DFT results

HfO2(-111) (monoclinic, fluorinated, F coverage 18.3 nm⁻²), surface F atom (bonded to Hf; 0.5 Å below the adsorbate-free surface's top heavy atom) beside intact adsorbed MoF6, surface coverage 0.76 nm⁻² | r2SCAN+rVV10 (remark: the surface is metastable, as it has a lower form; a bond of the surface opens) | d(F–Hf) 1.92 angstrom